First-principles data

HSE06 hybrid DFT predicts that RhAl4 [R-3m] has a density of states within about 0.2 eV of the Fermi energy of 0.379 states/eV per atom. TM gives tetragonal intermetallic HfIr2Ga [I4/mmm] a density of states within about 0.2 eV of the Fermi energy of 0.218 states/eV per atom and a mean Fermi velocity ⟨vF⟩ of 8.873 10⁵ m/s. HSE03+SOC gives HfLi3CuZn [R3m] a density of states within about 0.2 eV of the Fermi energy of 0.187 states/eV per atom. WC predicts that trigonal intermetallic Pd2Ga3 [P-3m1] (cell parameters taken from Pd2Al3) has a density of states within about 0.2 eV of the Fermi energy of 0.283 states/eV per atom.